We ran DFT-PBEsol on CoTi (#221) (in the unit cell of CoFe) (remark: doubtful; without LO-TO splitting) and found that its ω<sub>max</sub>(Γ) is 298 1/cm. When Hf<sub>3</sub>Zr<sub>2</sub>O<sub>10</sub> (#166) (at 8 gigapascals) is calculated with DFT-PBEsol, the dilatation ΔV/V is -2.802 %. We ran GFN1-xTB (tight binding) on GeSi<sub>5</sub>C<sub>6</sub> (#156) (under uniaxial strain of -3% in the [11-20] direction) and found that its average electron effective mass is 0.65 m_e. When chalcopyrite CuGaSe<sub>2</sub> (#122) (under uniaxial strain of -0.5% in the [001] direction) is calculated with PBEsol+D3(BJ), the calculated E<sub>gap</sub> is 0.34 eV. As measured, unstrained CuGaSe2 (chalcopyrite, I-42d) has a band gap of 1.68 eV. When Ta<sub>2</sub>AsP (#44) is calculated with MACE-MPA-0 (machine-learned potential), the volume is 16.5 Å3/atom. We ran DFT-PBEsol on FeNiO<sub>2</sub> (#12) and found that its cell parameter a is 5.349 Å, its lattice constant b is 2.842 Å, its unit-cell parameter c is 4.990 Å, its mass per unit volume is 6.703 g/cm3, its average nearest-neighbor distance is 2.063 Å and its conventional-cell β is 106.9 degrees. We ran DFT-r2SCAN on FeInGaO<sub>4</sub> (#160) (remark: not the ground state; doubtful: it includes the strain energy of another functional's geometry) and found that its heat of formation is -1.72 eV/atom. When BaSrRu<sub>2</sub>O<sub>6</sub> (#38) (under uniaxial strain of -0.5% in the [001] direction) is calculated with MACE-MPA-0 (machine-learned potential), the energy relative to the unstrained structure is 0.143 meV per atom and the uniaxial stress (tension positive) is -0.705 GPa. When Mg2CdZn3O6 (Cm) (+1% biaxial strain in the (001) plane, other dimensions held) is calculated with DFT-PBEsol (remark: doubtful), the hole effective mass (harmonic mean over directions) is 0.633 m_e. When Cd2ZnS2Se (Imm2) (+3% uniaxial strain along [100]) is calculated with PET-OMat-S (machine-learned potential), the energy relative to the unstrained structure is 3.831 meV per atom and the uniaxial stress (tension positive) is 1.614 GPa. When Cu<sub>2</sub>ScAl<sub>3</sub>O<sub>8</sub> (#166) is calculated with DFT-PBEsol (remark: doubtful), the mean density of states in a window of roughly ±0.4 eV centred on E<sub>F</sub> is 0.450 states/eV per atom and the spin polarization ratio near the Fermi energy is -72.66 %. When rhombohedral LaFeO<sub>3</sub> (AFM, alternating (0001) planes) is calculated with DFT (LDA), the calculated E<sub>gap</sub> is 0.28 eV. When Al<sub>2</sub>PSb (#160) ((10-10) in-plane biaxial strain of -1%) is calculated with PET-OMAD-S (machine-learned potential), the lowest ω<sub>opt</sub>(Γ) (< 0 if imaginary) is 67.38 1/cm. We ran DFT-r2SCAN on CdZnTe<sub>2</sub> (#115) and found that its calculated E<sub>gap</sub> is 1.23 eV. We ran DFT-PBE on WNbO<sub>4</sub> (#113) and found that its volume is 11.7 Å3/atom. We ran PBE+D3(BJ) on gray selenium (Se) and found that its bulk modulus K is 28 GPa. In experiments on it, the bulk modulus is 8.3 GPa (298 K).